Computed values

Task: estimate the optB88-vdW//rev-vdW-DF2 result for cyclo[CCCCHCH]* ⟶ CCHCHCC* on IrAl(110) with mixed Al/Ir termination (remark: the same calculation in rev-vdW-DF2 missed its lab check).
Answer: barrier height from the adsorbed reactant to the transition state 0.80 eV

Q: What does RPBE give for L12 Rh$_3$Ta (Pm-3m) (remark: not checked against measurements)?
A: The ρλ at constant λ is 9.98 ×10⁻¹⁶ Ω m².

Q: What does CCSD(T)//ωB97X-D3(BJ) give for gaseous BMe2(NSi2H6) (name: (disilylamino)dimethylborane) (remark: not checked against measurements; the ion is at best metastable)?
A: The EA (adiabatic) is -0.77 eV and the VDE (anion) is 0.77 eV.

Task: estimate the PBE0-D3(BJ)//ωB97X-D3(BJ) result for gaseous SeI4 (name: selenium tetraiodide) (remark: not checked against measurements; probably a little low, as the bonds to iodine come out too short).
Answer: electron affinity (vertical) 2.82 eV and anion VDE (rearranged anion structure) 3.97 eV

Q: What does r2SCAN+rVV10 give for cubic rocksalt (B1) AlN with beryllium and hafnium substituting 4.17% and 4.17% of the cations, respectively (stress-free, one quasi-random Al44Be2Hf2N48 cell) (remark: not checked against measurements)?
A: The a is 4.064 Å.

Q: What does transition-state theory with Eckart tunneling on r2SCAN-D4//ωB97X-D3(BJ) give for the gas-phase reaction Si(CH3)3(N(CH3)2) + Si(OCH3)(OSiH3)3 → Si(CH3)3(OSi(OSiH3)3) + N(CH3)3 (second reactant: a molecular model of a methoxy group; surface modeled: silica) (remark: not checked against measurements)?
A: The common logarithm of the high-pressure limiting rate coefficient in cm³ molecule⁻¹ s⁻¹ at 100 °C is -51.9, the common logarithm of the high-pressure limiting rate coefficient in cm³ molecule⁻¹ s⁻¹ at 200 °C is -44.8, the common logarithm of the high-pressure limiting rate coefficient in cm³ molecule⁻¹ s⁻¹ at 300 °C is -40.0 and the common logarithm of the high-pressure limiting rate coefficient in cm³ molecule⁻¹ s⁻¹ at 400 °C is -36.7.

Q: What does r2SCAN meta-GGA give for silicon nitride (P6$_3$/m) (β-Si3N4-type structure, in tension along [0001], other stresses relaxed)?
A: The strain energy at 1% tensile strain is 1.7 meV per atom, the strain energy at 2.5% tensile strain is 10.3 meV per atom, the strain energy at 5% tensile strain is 39.1 meV per atom, the strain energy at 7.5% tensile strain is 83.6 meV per atom, the strain energy at 10% tensile strain is 141.1 meV per atom and the strain energy at 12.5% tensile strain is 208.9 meV per atom.

Q: What does PBE0-D3(BJ) give for gaseous [FeCl2]2 (remark: a ground state's spin is unsure)?
A: The energy of the nonet relative to the singlet is 7 kJ/mol.

Q: What does optB88-vdW//rev-vdW-DF2 give for an adlayer of atomic Ni on Ni/Si-terminated NiSi(111) (1.16 nm² cell) (remark: not checked against measurements)?
A: The mean energy of formation per adsorbate from Ni(s) at 0.9 per nm² is -0.49 eV, the mean energy of formation per adsorbate from Ni(s) at 2.6 per nm² is -0.51 eV, the mean energy of formation per adsorbate from Ni(s) at 5.2 per nm² is -0.31 eV and the mean energy of formation per adsorbate from Ni(s) at 7.8 per nm² is -0.20 eV.

Q: What does RPBE//PBE0-D3(BJ) give for the gas-phase reaction AlH(CH3)F → Al(CH3) + HF (remark: not checked against measurements)?
A: The ΔH$_r$(T = 298 K) is 274.4 kJ mol⁻¹.

Task: estimate the r2SCAN+rVV10 result for the initially bare bixbyite In$_2$O$_3$(111) surface at hydrogen coverage of 13.5 atoms nm⁻² (1.78 nm² cell) (remark: a rebuilt layer, which a real surface needn't reach; electrons probably enter the slab's conduction band, so it's sensitive to the cell and method).
Answer: pre-modification mean Bader charge of surface O that becomes bonded to 1 added H -1.26 e, mean QTAIM (Bader) atomic charge of surface O in the modified surface, 1 added H attached -1.27 e, initial mean bond distance to back-bonded In neighbours, intact bonds, for surface O that takes up 1 added H 2.174 Å and mean O–In back-bond length after modification, intact back bonds of surface O bonded to 1 added H 2.258 Å

Q: What does PBEsol at r2SCAN's lattice give for the Y-H pair (Y$_\text{Zr}$–H$_\text{i}$) in HZO (Pc) (polar orthorhombic phase, Hf and Zr in alternate (001) planes, charge 0, C1 symmetry, local vibrational mode: the 2nd highest of 3, a bend or wag of H across its bond to O)?
A: The harmonic vibrational frequency is 918 cm-1.

Task: estimate the ωB97X-D3(BJ) result for gaseous YCl3(NHMe2)⁻ (doublet, anion of: trichloro(dimethylamine)yttrium).
Answer: maximum Hirshfeld spin population on a single Cl atom 0.02 and Hirshfeld spin population on the dimethylamine ligand 0.12

Task: estimate the HSE06 on r2SCAN geometries result for an O atom (bonded to 3 In and 1 Ga; 3.69 Å from the defect) at an O vacancy (charge +2; the missing O was bonded to 3 In; nearest metals In at 2.6 Å, In at 2.6 Å, In at 2.7 Å, In at 3.1 Å and In at 3.5 Å) in a-InGaZnO (In:Ga:Zn = 3:1:1) (remark: such values missed their lab check; a learned potential made the glass).
Answer: oxygen-17 quadrupolar coupling C_Q 3.19 MHz

Task: estimate the HSE06 hybrid DFT result for TlMo6Se8 (R-3) (r2SCAN structure).
Answer: ρλ along the a axis at constant λ 50.7 ×10⁻¹⁶ Ω m², c-axis ρ₀λ figure of merit in the constant-mean-free-path approximation 53.2 ×10⁻¹⁶ Ω m² and resistivity × mean free path (constant MFP, based on direction-averaged conductivity) 51.5 ×10⁻¹⁶ Ω m²

Task: estimate the optB88-vdW//rev-vdW-DF2 result for CH$_3$CHCHC(CH$_3$)O(ads) → CH$_3$CCHC(CH$_3$)O(ads) + H(ads) on Al-terminated θ-phase CuAl$_2$(001) (remark: the same calculation in rev-vdW-DF2 missed its lab check).
Answer: barrier height from the adsorbed reactant to the transition state 1.07 eV and apparent activation energy relative to the gas-phase reactant -1.39 eV

Task: estimate the DFT-LDA result for Ruddlesden-Popper Ba2TiO4 (stress-free, space group I4/mmm, the ideal Ruddlesden-Popper cell's axes a ≤ b, single domain at 0 K and fixed strain) (remark: the same calculation in r2SCAN+rVV10 missed its lab check; functionals give different space groups).
Answer: large-signal permittivity along b over ±1 MV/cm 128, electric-field-induced polarisation in the b direction under 1 MV/cm 11.21 μC/cm² and energy stored per unit volume in a 1 MV/cm field parallel to b 3.89 J/cm³

Q: What does PBEsol (partly with r2SCAN force constants) + T-matrix and Boltzmann transport give for the Fe interstitial in 3C-silicon carbide (F-43m) (neutral, 2 unpaired electrons) (remark: the same calculation in r2SCAN missed its lab check; leaves out scattering by the defect's spin or reorientation; may not be converged in the phonon mesh; from a small supercell, whose images affect the defect strongly; the force constants are rough)?
A: The lattice thermal conductivity (LTC) with 1 × 10^17 defects/cm^3 at T = 300 K is 481 W/(m K), the phonon thermal conductivity at 300 K and a defect density of 1 × 10¹⁸ cm⁻³ is 462 W/(m K), the lattice thermal conductivity κ$_l$ (300 K, 1e19 defects/cm³) is 365 W/(m K) and the phononic thermal conductivity at 300 K with 1 × 10²⁰ defects per cubic centimeter is 191 W/(m K).

Q: What does HSE06 on r2SCAN geometries give for one extra Sr atom in organosilicate glass (SiCOH) with a 1:1 methyl:Si ratio (Fermi level at mid-gap) (remark: not checked against measurements; the glass is a bond-switching model)?
A: The q of the most stable charge state is 2 e.

Q: What does r2SCAN+rVV10 give for a parallel-plate capacitor of wurtzite-type AlN(0001) with both Pt(111) plates grounded (10 cation planes thick, fcc Pt strained to fit the film, abrupt single-domain model) (remark: this method missed its lab check; an electrode reconstructed; includes any change in the interface's bonding)?
A: The ferroelectric modulation of the electron barrier height (polarisation away from minus towards the electrode) is -0.04 eV, the n-type Schottky barrier shift for P away from the electrode relative to P toward it, rescaled to a thick ferroelectric layer is -0.04 eV and the effective interfacial screening length is -0.001 Å.

Task: estimate the a collision-limit estimate on ωB97M(2)//PBE0-D3(BJ) result for the gas-phase reaction SnMe2(OH)2 → SnMe2(OH) + OH (remark: not checked against measurements).
Answer: log10 of an upper bound on the high-pressure rate constant in s⁻¹ at 200 °C -26.4, log10 of an upper bound on the high-pressure rate constant in s⁻¹ at 300 °C -18.6 and log10 of an upper bound on the high-pressure rate constant in s⁻¹ at 400 °C -13.2

Q: What does r2SCAN ΔSCF on r2SCAN+rVV10 geometries give for a C atom (bonded to 3 H and C) of intact adsorbed acetic acid on a-Al$_2$O$_3$ with F coverage of 7.2 nm⁻² (coverage 0.90 per nm²) (remark: not checked against measurements; one small patch, and a learned potential made the glass; the surface is metastable, as it has a lower form)?
A: The C 1s BE shift (reference: C attached to C and 3 H in AcOH vapor) is 1.11 eV, the initial-state C 1s binding energy shift with respect to C bound to 3 H and another C in gaseous AcOH is 1.77 eV and the core-hole screening contribution to the C 1s binding energy shift with respect to C bound to 3 H and another C in gaseous AcOH is -0.66 eV.

Q: What does transition-state theory on rev-vdW-DF2//r2SCAN+rVV10 give for the reaction [C6H5N]H* + HfCpCl3 → [C6H5N]Hf(C5H5)Cl2* + HCl (HfCpCl3 = trichloro(cyclopentadienyl)hafnium) at a full inhibitor layer of aniline (bound by aniline → C6H6N* + ½ H2; 1.9 per nm²) on clean Ru(0001) (1.57 nm² cell, gas at 10 Pa) (remark: not checked against measurements; a higher saddle may lie on the way; from a constrained structure, not a true saddle; other bonds change too; the true top may be higher; with estimated vibrations)?
A: The log10 of the net turnover frequency in s⁻¹ at 150 °C, neglecting competing reactions is -7.2, the log10 of the net turnover frequency in s⁻¹ at 250 °C, neglecting competing reactions is -3.4 and the log10 of the net turnover frequency in s⁻¹ at 350 °C, neglecting competing reactions is -0.7.

Q: What does ωB97M-V/SMD//B3LYP-D4 with no outer waters give for aqueous-phase [Ru(NH$_3$)(H$_2$O)$_5$]2+ (octahedral, singlet)?
A: The intrinsic atomic orbital (IAO) charge of the Ru atom is 0.90 e, the intrinsic atomic orbital charge on the ammonia ligand is 0.26 e, the mean IAO partial charge on the H₂O ligands is 0.17 e and the IAO charge on the most positive H is 0.435 e.

Task: estimate the PBEsol ΔSCF on r2SCAN+rVV10 geometries result for a surface N atom (bonded to 2 Ti, and to N of the adsorbate; 1.1 Å above the adsorbate-free surface's top heavy atom) beside adsorbed atomic N on clean TiN(100) (coverage 0.86 per nm²) (remark: its lab check passed, but had no case like this; a bond of the surface opens).
Answer: E$_B$(N 1s) (E$_F$ = 0, calibrated to one experimental line) 397.27 eV and nitrogen 1s core-electron binding energy shift (ΔCEBE) from the same level in the substrate -0.16 eV

Q: What does r2SCAN meta-GGA give for a Zn atom (bonded to 4 O; 3.67 Å from the defect) at interstitial H (charge -1; as H on metal; nearest metals Zn at 1.6 Å, In at 2.3 Å, In at 2.6 Å, Ga at 3.4 Å and In at 3.6 Å) in a-InGaZnO (In:Ga:Zn = 2:2:1) (remark: such values missed their lab check; a learned potential made the glass; usually not the lowest form at this charge)?
A: The C_Q (e²qQ/h) of ⁶⁷Zn is 30.4 MHz and the electric-field-gradient (EFG) asymmetry η is 0.66.

Q: What does DFT (PBEsol) give for the Si-vacancy pair (Si$_\text{Hf}$–V$_\text{Hf}$) in hafnium oxide (Pca2$_1$) (in the lowest form on its migration path) (remark: a rival form or path lies close; not checked against measurements)?
A: The min eig(P$_{ij}$), elastic dipole tensor, q = -4, E$_F$ − E$_{VBM}$ = 0 (positive for expansion) is 12.0 eV, the intermediate principal value of the elastic dipole tensor (positive = expansive) for charge state -4, Fermi level at the VBM is 17.7 eV and the maximum eigenvalue of the elastic dipole tensor P$_{ij}$ for q = -4 and E$_F$ = E$_{VBM}$ (positive = expansive) is 23.5 eV.

Q: What does ωB97X-D3(BJ) give for gaseous Mo(OSi(OH)(OSiH3)2)(OH)Cl4?
A: The molecular dipole moment is 2.40 D.

Q: What does r2SCAN+rVV10 give for Ti-doped polar orthorhombic HfO$_2$ (Pca2₁) with Ti on 18.8% of cation sites (stress-free, one quasi-random Hf26Ti6O64 cell, lowest unconstrained path found for polarization reversal in 32 formula units) (remark: the saddle is unconfirmed)?
A: The transition-state cell volume normalised by the number of cation sites is 34.07 Å3 and the calculated E$_g$ (at the transition state) is 3.60 eV.

Task: estimate the HSE06 hybrid DFT result for interstitial Cu in alpha-quartz SiO2 (P3221) (charge 0, spin 1/2, about C2 symmetry, nucleus: Cu with 2 O at 2.15 to 2.16 Å and 1 Si at 2.33 Å, part of the defect and with the most spin) (remark: not checked against measurements; this charge is never the stable one; the sign means little, as η is near 1).
Answer: ⁶³Cu NQCC (eQV_zz/h) 21.0 MHz and EFG asymmetry (V$_{xx}$ − V$_{yy}$)/V$_{zz}$ 0.97

Task: estimate the r2SCAN-D4/SMD//B3LYP-D4 with no outer waters result for the aqueous half-reaction [CrO2F2] + 2 H2O + 3 H⁺ + 3 e⁻ ⇌ [CrF2(OH)(H2O)3] (remark: the same calculation in ωB97M-V/SMD missed its lab check; the method's mean absolute error on like measurements is 0.26 V).
Answer: standard potential E° vs. SHE 1.03 V

Q: What does HSE06 on r2SCAN+rVV10 geometries give for a (111) superlattice of perovskite SrTiO3 and SrHfO3 (3 and 1 cation planes in turn, stress-free) (remark: not checked against measurements)?
A: The total energy relative to the perovskite end members (0.75 SrTiO$_3$ + 0.25 SrHfO$_3$) is 57.8 meV per formula unit.